First-principles data

formula & case & functional & result \\
\hline
reactant complex of the gas-phase protolysis MoHCp(CO)3 + HCOOH → MoH(HCOO)(CO)3 + CpH & singlet spin state & ωB97X-D3(BJ) & hydrogen–carbon distance for the bond that the reaction forms 3.05 Å; Mayer bond order for the hydrogen–carbon bond established in the course of the reaction 0.00 \\
In(CH$_{3}$)$_{2}$Cl + HCl → In(CH$_{3}$)Cl$_{2}$ + CH$_{4}$ protolysis transition state in the gas phase & singlet pathway & ωB97X-D3(BJ) & length of the forming H–C bond 1.56 Å; BO_Mayer(H–C) of the forming bond 0.29 \\
transition state of the gas-phase protolysis ScCp2Cl + N2H4 → Sc(NH2NH)CpCl + CpH & singlet pathway & ωB97X-D3(BJ) & length of the forming H–C bond 1.31 Å; BO_Mayer(H–C) of the forming bond 0.58 \\
the transition state of the gas-phase reaction Hf(MeCp)2(CH3)2 + Si(OH)(NH2)3 → Hf(OSi(NH2)3)(MeCp)2(CH3) + CH4 & singlet path; second reactant: a molecular model of a silanol on nitride; surface modeled: silicon nitride & ωB97X-D3(BJ) & length of the forming H–C bond 1.52 Å; BO_Mayer(H–C) of the forming bond 0.33 \\
the reactant complex of the gas-phase protolysis Sn(CH3)3(OH) + H2O → Sn(CH3)2(OH)2 + CH4 & singlet & ωB97X-D3(BJ) & hydrogen–carbon distance for the bond that the reaction forms 3.35 Å; Mayer bond order for the hydrogen–carbon bond established in the course of the reaction 0.00 \\